crystal  system  method  remark  result
amorphous In-Ga oxide (In:Ga = 2:1)  O atom (bonded to 3 In; 2.92 Å from the defect) at an O vacancy with one H 2.6 Å away (charge -1; as H on metal; the missing O was bonded to 2 In and 1 Ga; the metals nearest to the vacant site are In at 1.4 Å, In at 1.9 Å, Ga at 2.2 Å, In at 3.4 Å and In at 3.4 Å)  HSE06 on r2SCAN geometries  such values missed their lab check; a learned potential made the glass; metals trap two of the electrons, and in HSE06 such forms are almost never as stable as charge +1  NQCC C_Q for ¹⁷O 3.05 MHz
a-InGaO (In:Ga = 1:2)  O atom (bonded to 3 In and 1 Ga; 3.28 Å from the defect) at interstitial H (charge +1; as a hydroxyl; nearest metals Ga at 2.3 Å, In at 2.6 Å, In at 2.6 Å, Ga at 2.7 Å and Ga at 2.7 Å)  HSE06 on r2SCAN geometries  such values missed their lab check; a learned potential made the glass  NQCC C_Q for ¹⁷O -2.52 MHz
amorphous mixed oxide of indium, gallium and zinc in the atomic proportions 2:1:3  O atom (bonded to 1 In, 1 Ga and 2 Zn; 2.50 Å from the defect) at an O vacancy with one H 2.6 Å away (charge -1; as H on metal; the missing O was bonded to 3 In and 1 Zn; the metals nearest to the vacant site are In at 1.8 Å, Zn at 2.3 Å, In at 2.3 Å, In at 2.6 Å and Zn at 2.8 Å)  r2SCAN  such values missed their lab check; a learned potential made the glass; it may ionize in a larger cell; metals trap two of the electrons, and in HSE06 such forms are almost never as stable as charge +1  NQCC C_Q for ¹⁷O -2.87 MHz; asymmetry parameter of the nuclear quadrupole interaction 0.32
amorphous mixed oxide of indium, gallium and zinc in the atomic proportions 10:1:1  O atom (bonded to 3 In and 1 Zn; 3.89 Å from the defect) at an O vacancy holding one H (charge -1; as H on metal; the missing O was bonded to 3 In and 1 Zn; nearest metals In at 2.1 Å, In at 2.1 Å, Zn at 2.2 Å, In at 2.6 Å and Zn at 3.7 Å)  LAK on r2SCAN geometries  such values missed their lab check; a learned potential made the glass; it may ionize in a larger cell; metals trap two of the electrons, and in HSE06 such forms are almost never as stable as charge +1  NQCC C_Q for ¹⁷O 3.04 MHz
amorphous mixed oxide of indium, gallium and zinc in the atomic proportions 1:3:6  O atom (bonded to 1 Ga and 3 Zn at 1.87 to 2.24 Å), defect-free quenched configuration #7  r2SCAN  such values missed their lab check; a learned potential made the glass; the sign means little, as η is near 1  NQCC C_Q for ¹⁷O 3.08 MHz; asymmetry parameter of the nuclear quadrupole interaction 0.91
a-InZnO (In:Zn = 5:1)  O atom (bonded to 4 In; 2.95 Å from the defect) at an O vacancy holding one H (charge +1; as H on metal; the missing O was bonded to 3 In; nearest metals In at 2.0 Å, In at 2.3 Å, In at 2.3 Å, Zn at 3.0 Å and In at 3.4 Å)  LAK on r2SCAN geometries  such values missed their lab check; a learned potential made the glass  NQCC C_Q for ¹⁷O -2.15 MHz
amorphous mixed oxide of indium, gallium and zinc in the atomic proportions 3:2:1  O atom (bonded to 2 In and 1 Ga at 1.90 to 2.20 Å), defect-free quenched configuration #7  r2SCAN  such values missed their lab check; a learned potential made the glass; the sign means little, as η is near 1  NQCC C_Q for ¹⁷O 5.16 MHz; asymmetry parameter of the nuclear quadrupole interaction 0.92
a-GaZnO (Ga:Zn = 1:2)  O atom (bonded to 1 Ga and 3 Zn at 1.90 to 2.12 Å), defect-free quenched configuration #6  r2SCAN  such values missed their lab check; a learned potential made the glass; the sign means little, as η is near 1  NQCC C_Q for ¹⁷O -2.77 MHz; asymmetry parameter of the nuclear quadrupole interaction 0.95
amorphous mixed oxide of indium, gallium and zinc in the atomic proportions 4:1:1  O atom (bonded to 3 In; 2.29 Å from the defect) at an O vacancy with one H 2.9 Å away (charge -1; as H on metal; the missing O was bonded to 3 In and 1 Zn; the metals nearest to the vacant site are In at 1.9 Å, In at 2.1 Å, Zn at 2.2 Å, In at 2.2 Å and In at 3.6 Å)  HSE06 on r2SCAN geometries  such values missed their lab check; a learned potential made the glass; it may ionize in a larger cell; metals trap two of the electrons, and in HSE06 such forms are almost never as stable as charge +1  NQCC C_Q for ¹⁷O 3.86 MHz
amorphous Ga-Zn oxide (Ga:Zn = 2:1)  O atom (bonded to 2 Ga and 1 Zn; 3.11 Å from the defect) at an O vacancy (charge 0; the missing O was bonded to 2 Ga and 1 Zn; nearest metals Ga at 1.4 Å, Ga at 1.6 Å, Zn at 2.4 Å, Ga at 3.1 Å and Ga at 3.3 Å)  r2SCAN  such values missed their lab check; a learned potential made the glass  NQCC C_Q for ¹⁷O 4.19 MHz; asymmetry parameter of the nuclear quadrupole interaction 0.11
amorphous mixed oxide of indium, gallium and zinc in the atomic proportions 3:1:1  O atom (bonded to 3 In at 2.07 to 2.11 Å), defect-free quenched configuration #8  HSE06 on r2SCAN geometries  such values missed their lab check; a learned potential made the glass  NQCC C_Q for ¹⁷O 4.65 MHz
a-InGaO (In:Ga = 1:5)  O atom (bonded to 3 Ga; 2.76 Å from the defect) at an O vacancy with two H 4.2 and 7.2 Å away (charge +2; as one H on metal and a hydroxyl; the missing O was bonded to 3 Ga; the metals nearest to the vacant site are Ga at 1.9 Å, Ga at 2.2 Å, Ga at 2.3 Å, Ga at 3.0 Å and Ga at 3.0 Å)  LAK on r2SCAN geometries  such values missed their lab check; a learned potential made the glass  NQCC C_Q for ¹⁷O 5.42 MHz
a-InGaO (In:Ga = 1:1)  O atom (bonded to 2 In and 1 Ga; 3.15 Å from the defect) at an O vacancy holding one H (charge -1; as H on metal; the missing O was bonded to 3 In and 1 Ga; nearest metals Ga at 1.5 Å, In at 2.4 Å, In at 2.4 Å, In at 2.5 Å and Ga at 3.6 Å)  r2SCAN  such values missed their lab check; a learned potential made the glass; it may ionize in a larger cell; metals trap two of the electrons, and in HSE06 such forms are almost never as stable as charge +1  NQCC C_Q for ¹⁷O 5.80 MHz; asymmetry parameter of the nuclear quadrupole interaction 0.47
amorphous Ga-Zn oxide (Ga:Zn = 5:1)  O atom (bonded to 2 Ga and 1 Zn; 2.30 Å from the defect) at an O vacancy with one H 4.0 Å away (charge +1; as H on metal; the missing O was bonded to 3 Ga; the metals nearest to the vacant site are Ga at 1.7 Å, Ga at 2.1 Å, Ga at 2.4 Å, Ga at 3.0 Å and Ga at 3.4 Å)  r2SCAN  such values missed their lab check; a learned potential made the glass; includes a lasting rearrangement of the glass  NQCC C_Q for ¹⁷O 6.27 MHz; asymmetry parameter of the nuclear quadrupole interaction 0.34
amorphous mixed oxide of indium, gallium and zinc in the atomic proportions 2:1:2  O atom (bonded to 2 In, 1 Ga and 1 Zn; 3.95 Å from the defect) at an O vacancy (charge +2; the missing O was bonded to 2 In and 1 Zn; nearest metals In at 1.7 Å, In at 2.4 Å, Zn at 2.8 Å, Ga at 3.1 Å and Zn at 3.5 Å)  r2SCAN  such values missed their lab check; a learned potential made the glass  NQCC C_Q for ¹⁷O 3.30 MHz; asymmetry parameter of the nuclear quadrupole interaction 0.73
amorphous mixed oxide of indium, gallium and zinc in the atomic proportions 5:1:6  O atom (bonded to 1 In, 1 Ga and 2 Zn; 3.40 Å from the defect) at an O vacancy holding two H (charge +2; as one H on metal and a hydroxyl; the missing O was bonded to 4 Zn; nearest metals Zn at 1.9 Å, Zn at 1.9 Å, Zn at 2.0 Å, Zn at 2.0 Å and Ga at 3.6 Å)  r2SCAN  such values missed their lab check; a learned potential made the glass  NQCC C_Q for ¹⁷O 2.20 MHz; asymmetry parameter of the nuclear quadrupole interaction 0.52